First-principles data

Within PW91, Ni₂Pt₃PdFe₂ (Pmmm) is found to have a density of states N(E) averaged over approximately E_F ± 0.2 eV of 0.855 states/eV per atom, a spin polarization ratio near the Fermi energy of -55.21 % and a largest local spin magnetic moment μ_spin of 3.139 Bohr magnetons.
Within GFN1-xTB (tight binding), SnSi₃Ge₄ (R3m) ((101̄0) plane strained biaxially by -2.4%) is found to have a density of states N(E) averaged over approximately E_F ± 0.2 eV of 0.067 states/eV per atom, a strain energy per atom of 11.44 meV/atom and an average in-plane stress (σ_xx + σ_yy)/2 (tensile > 0) of -3.114 GPa.
AlHf₃N (Cmcm) ((001) plane strained biaxially by +1.5%) was studied in DFT-PBE, where its density of states N(E) averaged over approximately E_F ± 0.2 eV equals 0.486 states/eV per atom, its strain energy per atom equals 6.272 meV/atom and its average in-plane stress (σ_xx + σ_yy)/2 (tensile > 0) equals 3.957 GPa.
Within DFT-PBEsol, Au₂NdSi₂ (I4/mmm) (remark: not the ground state) is found to have a density of states N(E) averaged over approximately E_F ± 0.2 eV of 1.198 states/eV per atom, a spin polarization ratio near the Fermi energy of 76.35 % and a largest local spin magnetic moment μ_spin of 3.065 Bohr magnetons.
Within DFT-PBE, Ti2MoPtSi4 (Pm) is found to have a density of states N(E) averaged over approximately E_F ± 0.2 eV of 0.461 states/eV per atom.
Within DFT (r2SCAN), CrMnP2 (P-3m1) (on the lattice of CrMnAs2) is found to have a density of states N(E) averaged over approximately E_F ± 0.2 eV of 0.424 states/eV per atom, an avg. Fermi velocity v_F of 4.923 10⁵ m/s, a spin polarization ratio near the Fermi energy of 25.78 % and a largest local spin magnetic moment μ_spin of 3.668 Bohr magnetons.
Within LAK, cubic AgTaO₃ is found to have a density of states N(E) averaged over approximately E_F ± 0.2 eV of 1.198 states/eV per atom.
Within DFT (LDA), PbGeSe₃ (R3m) is found to have a density of states N(E) averaged over approximately E_F ± 0.2 eV of 0.465 states/eV per atom.